DFT results

Li2CuTeS3I (Cm), (010) in-plane biaxial strain of -1%
functional: PBE+D3
effective mass of electrons: 0.36 m0

Cd3SeTe2 (Imm2), +1.5% biaxial strain in (010), no Poisson relaxation
functional: DFT (r2SCAN)
effective mass of electrons: 0.08 m0

Ca2TiSnO6 (Amm2)
functional: DFT-PBEsol
effective mass of electrons: 1.38 m0

CdInAlO4 (R3m), +1% strain applied along the [0001] axis
functional: PBE+D3
remark: doubtful: the differences between the cells may be largely numerical noise or rounding
effective mass of electrons: 0.20 m0

Sr2HfSnO6 (I4/m)
functional: r2SCAN+rVV10
effective mass of electrons: 0.39 m0

GeSi5C6 (P31m), (10-10) in-plane biaxial strain of +1%
functional: LAK
effective mass of electrons: 0.38 m0

GeSiO4 (C2/m), 1.5 GPa
functional: DFT-PBE
effective mass of electrons: 0.36 m0

MgCdPb2O4 (I4mm), +0.8% biaxial strain in the (001) plane
functional: rVV10
remark: doubtful: the gap is so narrow that the bands may be inverted
effective mass of electrons: 0.31 m0

YSc2InN4 (P2/m), +0.5% strain applied along the [001] axis
functional: DFT-PBEsol
effective mass of electrons: 0.28 m0

Mg3Cd3S4Se2 (Cm)
functional: AM05
effective mass of electrons: 0.26 m0

LaScB2S6 (R-3)
functional: DFT-PBEsol
effective mass of electrons: 0.97 m0

Ga3AlN4 (P3m1), +1.6% strain applied along the [0001] axis
functional: PBEsol+D3
effective mass of electrons: 0.20 m0

Mg3SSeTe (P3m1), +1% [11-20] uniaxial strain, lateral dimensions fixed
functional: DFT-PBE
effective mass of electrons: 0.21 m0

BiSb3S6 (R3m), with the lattice vectors of BiSb3Se6
functional: PBE+D3(BJ)
effective mass of electrons: 0.23 m0

La2YAl3O9 (Cmmm), (001) in-plane biaxial strain of +3%
functional: DFT-PBE
effective mass of electrons: 0.53 m0

Cu2InAlO4 (C2/m)
functional: DFT-PBE
effective mass of electrons: 0.50 m0

Ga2S2Te (I41md), (001) in-plane biaxial strain of +3.6%
functional: DFT (LDA)
remark: doubtful
effective mass of electrons: 0.20 m0

alpha-trisilicon tetranitride, -1.5% strain applied along the [11-20] axis
functional: GFN1-xTB (tight binding)
effective mass of electrons: 0.90 m0
experiment: Si3N4 (amorphous): electron mass 0.5 m_e (film, approximate value)

InAl3N4 (Cm), -1.5% strain applied along the [010] axis
functional: LAK
effective mass of electrons: 0.28 m0

CdMnS2 (Cm), +2.4% [100] uniaxial strain, lateral dimensions fixed
functional: DFT-PBE
effective mass of electrons: 0.23 m0

GeSi5C5Sn (R3), +2% biaxial strain in (0001), no Poisson relaxation
functional: DFT-PBE
effective mass of electrons: 0.37 m0

zinc metasilicate (Cm), +2% [001] uniaxial strain, lateral dimensions fixed
functional: DFT-PBEsol
effective mass of electrons: 0.31 m0

InI, sheet, +1% uniaxial strain in its plane, at right angles to a shortest lattice vector, other dimensions held
functional: DFT-PBE
remark: doubtful
effective mass of electrons: 0.24 m0

LaAgTa2O7 (I-4m2), -3% [110] uniaxial strain, lateral dimensions fixed
functional: DFT-PBEsol
effective mass of electrons: 0.50 m0